Computed values

formula & space group & case & method & remark & result \\
\hline
TaMoW2 & P2/m & - & DFT-PBEsol & - & average DOS within approximately ±0.2 eV of the Fermi level 0.374 states/eV per atom; ⟨v$_{F}$⟩ 7.777 10⁵ m/s \\
RuZnP$_{2}$ & No. 160 & - & DFT-PBEsol & - & average DOS within approximately ±0.2 eV of the Fermi level 0.701 states/eV per atom; ⟨v$_{F}$⟩ 3.870 10⁵ m/s \\
Au$_{2}$Li & No. 164 & - & WC & - & average DOS within approximately ±0.2 eV of the Fermi level 0.253 states/eV per atom; ⟨v$_{F}$⟩ 11.95 10⁵ m/s \\
NbTiBa$_{2}$O$_{6}$ & No. 123 & - & LAK & - & average DOS within approximately ±0.2 eV of the Fermi level 0.227 states/eV per atom \\
MoTaS$_{2}$Se$_{2}$ & No. 187 & - & r²SCAN+rVV10 & - & average DOS within approximately ±0.2 eV of the Fermi level 0.423 states/eV per atom \\
Co$_{4}$Ir$_{2}$MoW & No. 38 & - & DFT-PBEsol & - & average DOS within approximately ±0.2 eV of the Fermi level 0.793 states/eV per atom; spin polarization ratio near the Fermi energy 8.36 %; maximum site-projected spin moment 0.531 μB \\
ReRu & P3m1 & - & optB86b-vdW & - & average DOS within approximately ±0.2 eV of the Fermi level 0.758 states/eV per atom \\
GaBP$_{2}$ & No. 164 & at the lattice parameters of AlBP$_{2}$ & rVV10 & - & average DOS within approximately ±0.2 eV of the Fermi level 0.317 states/eV per atom \\
Nb$_{3}$Ta$_{2}$N$_{5}$ & No. 12 & pressurized to 4 GPa & AM05 & - & average DOS within approximately ±0.2 eV of the Fermi level 0.388 states/eV per atom \\
CuO & P42/mmc & - & PBE+D3 & - & average DOS within approximately ±0.2 eV of the Fermi level 0.554 states/eV per atom; ⟨v$_{F}$⟩ 2.983 10⁵ m/s \\
Sn$_{2}$CuAgNi$_{4}$ & No. 166 & (10$\bar{1}$0) biaxial strain, ε = -0.75% & DFT-PBE & - & average DOS within approximately ±0.2 eV of the Fermi level 0.561 states/eV per atom; ΔE vs. the undeformed cell 0.709 meV atom⁻¹; average in-plane stress (tensile positive) -0.991 GPa \\
WZrS$_{4}$ & No. 187 & (0001) biaxial strain, ε = -2% & DFT-r2SCAN & doubtful: the average over energy may be far from the value at the Fermi level itself, and can even change the other way & average DOS within approximately ±0.2 eV of the Fermi level 0.144 states/eV per atom \\
Sn$_{2}$Cu$_{3}$Ni$_{3}$ & No. 6 & uniaxial strain ∥ [100]: -3% & revPBE+SOC & - & average DOS within approximately ±0.2 eV of the Fermi level 0.492 states/eV per atom \\
CoPtCu & I4mm & - & DFT-r2SCAN & - & average DOS within approximately ±0.2 eV of the Fermi level 0.550 states/eV per atom; ⟨v$_{F}$⟩ 4.584 10⁵ m/s; spin polarization ratio near the Fermi energy -43.60 %; maximum site-projected spin moment 2.088 μB \\
RuMoN$_{2}$ & No. 156 & pressurized to 5 GPa & DFT-PBE & - & average DOS within approximately ±0.2 eV of the Fermi level 0.622 states/eV per atom \\
NbZr$_{2}$O$_{6}$ & No. 164 & - & DFT-PBE & - & average DOS within approximately ±0.2 eV of the Fermi level 0.669 states/eV per atom \\